First-principles data

Compound & Space group & System & Functional & Remark & Harmonic wavenumber [cm-1] \\
\hline
molybdenite (molybdenum disulfide) & No. 194 & complex of fluorine substituting for sulfur and oxygen substituting for sulfur (FS–OS), 2H polytype, at the measured lattice, charge +1, C3v symmetry, local vibrational mode: the 3rd highest of 3, mostly of atoms other than the defect's O and F, in a phonon gap & hybrid DFT (HSE06) & its lab check passed, but had no case like this & 262 \\